*CH3CHCH2 → *CH3CHCH + *H on NiAl(100) (Al-terminated) was studied in rev-vdW-DF2 (remark: not checked against measurements), where its reaction energy (each species adsorbed separately) equals 0.11 eV.
Within r²SCAN, V_Ga near the SiO2/GaN interface on the polar faces of GaN (3.3 Å into the GaN from interface 1, the Ga face, (0001), of GaN against SiO2) (remark: one site in one model; the defect moves or rebonds away from this site; the same calculation in HSE06 missed its lab check) is found to have a transition level above valence band of GaN (+3/+2) of 0.37 eV, a transition level above valence band of GaN (+3/0) of 0.17 eV and a transition level above valence band of GaN (+2/0) of 0.07 eV.